r²SCAN gives ZrMoN2 (R-3m, rhombohedral) (+4.5% uniaxial strain along [1-100]) a theoretical band gap of 0.00 eV.

HSE06@PBE gives InGa3Se3S (P3m1) (+1% biaxial strain in the (0001) plane) a theoretical band gap of 1.16 eV.

HSE06@PBE predicts that InAlO3 (R3c, rhombohedral) has a theoretical band gap of 3.81 eV.

GW (G0W0@PBE) gives magnesium zirconate (P4mm, tetragonal) a theoretical band gap of 3.46 eV.

HSE06@PBE predicts that ordered Na0.5Li0.5S (P3m1, trigonal) (-0.75% biaxial strain in the (0001) plane) has a theoretical band gap of 2.19 eV.

PBEsol gives ordered Zr2In0.5Al0.5N (P-6m2, hexagonal) (+2% biaxial strain in the (0001) plane) a theoretical band gap of 0.00 eV.

HSE06@PBE gives ordered In0.5GaAl0.5O3 (R3, rhombohedral) (+1% uniaxial strain along [1-100]) a theoretical band gap of 4.28 eV.

LAK predicts that a two-dimensional (2D) nanosheet of AgBiCl4 has a theoretical band gap of 2.24 eV.